rhombohedral As$_2$HfMg (R3m) by r²SCAN+D3(BJ) → DOS within ~0.4 eV of E$_F$ 0.201 states/eV per atom
Cd4ZnSTe2Se2 (C2) by HSEsol (remark: doubtful: it includes the strain energy of another functional's geometry) → mixing energy relative to Cd$_4$ZnSTe$_4$ and Cd$_4$ZnSSe$_4$ in the Imm2 structure 8.428 meV atom⁻¹
Ru2PtCuAl2 (Cmmm) by r²SCAN+D3(BJ)-ATM+SOC → enthalpy of formation -0.52 eV per atom
rhombohedral AlCo$_2$Ni (11-20) (R3m), 6.4 Å film by DFT-r2SCAN → net magnetic moment μ 1.01 μB per atom
PtS$_4$Se$_2$Sn$_2$, neutral V$_{Se}$ (next to 1 Pt and 2 Sn) in a sheet, 27-atom cell by DFT-HSE06 → computed largest spacing between adjacent energy levels near the Fermi level 1.752 eV, computed electronic gap between occupied and empty levels 1.752 eV
AuAg7 (Fm-3m), Pt substituting for Ag (next to 12 Ag), 1 in 28 by mBEEF → DOS within ~0.4 eV of E$_F$ 0.252 states/eV per atom
monoclinic HgS$_3$Te$_2$Zn$_4$ (010) (Cm), 4.1 Å film by DFT-HSE06 → ionisation energy 6.23 eV
monoclinic Al$_2$In$_2$N$_3$Sb (Pm), Si$_{N}$ (site 3 of 6), 1 in 12 by DFT-HSE06 → DOS within ~0.4 eV of E$_F$ 0.098 states/eV per atom